Q: What does BEEF-vdW on rev-vdW-DF2 geometries give for an ordered monolayer of the thiol C18H38S (R-SH → RS* + ½ H2, R = octadecyl) on bare Re(0001) (3.81 molecules per nm², 1 per cell) (remark: this kind of calculation missed its lab check; such changes were mostly too negative)?
A: The work function shift ΔΦ on coating is -1.77 eV.

Q: What does r2SCAN ΔSCF on r2SCAN+rVV10 geometries give for a Co atom (bonded to 7 C, and to Ga of the surface) of intact adsorbed CoCp(CO)2 on clean (10$\bar{1}$0) surface of GaN (adsorbate coverage of 1.01 per nm²) (remark: not checked against measurements; less sure for a transition metal in a compound)?
A: The Co 2p3/2 CLS vs. Co bonded to 7 C in the free CoCp(CO)2 molecule is -0.94 eV, the initial-state part of the Co 2p3/2 shift (relative to Co bonded to 7 C in gaseous CoCp(CO)2) is 0.85 eV and the final-state (screening) part of the Co 2p3/2 shift (relative to Co bonded to 7 C in gaseous CoCp(CO)2) is -1.79 eV.

Q: What does r2SCAN + T-matrix and Boltzmann transport give for Li$_{C}$ in 4H-SiC (4H, C k site, +1 charge state, off-center Li, resembling a vacancy–interstitial pair, free-carrier scattering neglected, defect concentration 1×10²⁰ cm⁻³) (remark: this method missed its lab check on dopants that give free carriers; the defect's scattering is probably a little low)?
A: The average inverse phonon lifetime due to defects at 2 THz is 1.5 ns⁻¹, the average inverse phonon lifetime due to defects at 3 THz is 11 ns⁻¹, the average inverse phonon lifetime due to defects at 4 THz is 69 ns⁻¹, the average inverse phonon lifetime due to defects at 6 THz is 270 ns⁻¹, the average inverse phonon lifetime due to defects at 8 THz is 170 ns⁻¹ and the average inverse phonon lifetime due to defects at 12 THz is 160 ns⁻¹.

Task: estimate the GGA-PBEsol result for C diffusion along the coincidence interface of Rh(111) with Ti(0001) (16:13 coincidence cell, rotation angle 13.9°, Ti strained by 1.6% and 1.6%) (remark: the same calculation in r2SCAN missed its lab check; an idealized interface; metastable, as the host can rebuild around the defect).
Answer: energy of substitutional C relative to the lowest-energy C configuration there 1.47 eV

Q: What does RPBE on rescaled r2SCAN geometries give for F$_{i}$ in Ti$_2$CN (space group No. 141) (most stable site, F takes a site of N and pushes that atom out, F next to 6 Ti and 2 C and 1 N, one N atom moved from its own site to a site of C, host C displaced off the lattice sites, F taken from HF with release of H2) (remark: not checked against measurements; the lowest interstitial has a host atom off its site, which may take a high barrier to reach; in the undisturbed crystal it would dissolve less, bind to vacancies much more strongly and perhaps move faster)?
A: The energy of solution ΔE$_{sol}$ (ZPE not included) is 3.81 eV and the solution energy including r2SCAN zero-point energy is 3.76 eV.

Q: What does optB88-vdW//rev-vdW-DF2 give for atomic I on Ru(0001) pre-covered by ethylbenzene at 1.3 molecules/nm² (1.59 nm² cell, PhEt: ethylbenzene) (remark: the same calculation in rev-vdW-DF2 missed its lab check on clean surfaces)?
A: The adsorption energy (negative values indicate binding) is -3.47 eV.

Q: What does r2SCAN+rVV10 give for a C atom (in C5H5F3O2; bonded to H and 2 C) of reacted trifluoroacetylacetone (enol) (turned into C6H8F3O2 (with CH3 from the slab, on Si)) on low-cristobalite SiO$_2$ (101) facet carrying trimethylsilyloxy groups at 2.4/nm² and OH at 2.4/nm² (adsorbate coverage of 0.61 per nm²) (remark: one of several forms of this termination; other products may be lower)?
A: The C-H bond distance is 1.08 Å, the shortest C–C bond length is 1.34 Å, the d$_{max}$(C–C) is 1.50 Å and the height above the topmost non-hydrogen atom of the adsorbate-free surface is 0.9 Å.

Task: estimate the r²SCAN result for a Ga atom (bonded to 5 O; to 4 O without the defect; 3.47 Å from the defect) at interstitial H (charge +1; as a hydroxyl; nearest metals Ga at 2.4 Å, Zn at 2.5 Å, Ga at 3.2 Å, Ga at 3.3 Å and In at 3.4 Å) in amorphous InGaZnO4 (cooled at 270 K/ps) (remark: not checked against measurements; a learned potential made the glass; without the cell's charged background, about 0.2 eV higher per unit of positive charge; with the core hole its sign may differ).
Answer: Ga 1s binding energy shift without final-state effects, relative to the Ga average in the defect-free film -0.28 eV and Ga 1s binding energy shift in the initial-state approximation, relative to the same atom without the defect -0.11 eV

Task: estimate the HSE result for interstitial Fe in zinc-blende GaAs (space group F-43m) (charge +1, spin 3/2, about C3v symmetry, nucleus: As with 4 Ga at 2.39 to 2.46 Å, 5.01 Å from the atom with the most spin) (remark: the isotropic part lacks core polarization; in a test radical the isotropic part was over 25% off the all-electron value).
Answer: ⁷⁵As isotropic hyperfine coupling constant a$_{iso}$ 5.38 MHz and b(⁷⁵As) (anisotropic hf term, A∥ = a + 2b) 0.72 MHz

Q: What does r²SCAN give for the 11 O atoms (those within 4 Å of the defect) at an O vacancy (charge +2; the missing O was bonded to 1 In and 2 Ga; nearest metals Ga at 1.8 Å, In at 2.4 Å, Ga at 2.7 Å, Ga at 3.2 Å and In at 3.6 Å) in a-In–Ga–Zn–O with cation ratio In:Ga:Zn = 1:1:2 (remark: not checked against measurements; a learned potential made the glass; without the cell's charged background, about 0.2 eV higher per unit of positive charge)?
A: The average initial-state O 1s BE shift vs. the same atoms in the defect-free cell is 0.19 eV.

Q: What does HSE give for N on O's site with added H near the interface of amorphous Al2O3 on amorphous InGaZn4O7 (0.3 Å into the amorphous Al2O3 from interface 1) (remark: one site in one model; not checked against measurements)?
A: The hydrogen binding energy (positive when bound, relative to the free atom) for a charge-conserving reaction at q = +1 is 4.14 eV, the hydrogen binding energy (positive when bound, relative to the free atom) for a charge-conserving reaction at q = -1 is -0.07 eV and the dissociation energy for release of a free H atom, E$_F$ = E$_{CBM}$ of a-InGaZn$_4$O$_7$ is 3.28 eV.

Q: What does ωB97M-V//r2SCAN+rVV10 give for SiH$_2$Cl$_2$ adsorbate on MgO(111) hydroxylated to 13.1 bridging OH per nm² (not dissociated, surface concentration 1.09E14 cm-2) (remark: not checked against measurements; at best metastable, as a reacted form is lower in r2SCAN+rVV10; a bond of the surface opens)?
A: The E$_{ads}$ (negative for stable adsorption) is -0.81 eV.